With DFT (r2SCAN), we obtain for NbCoB2 (Pnma) (remark: without LO-TO splitting) a top optical phonon of 758 cm⁻¹.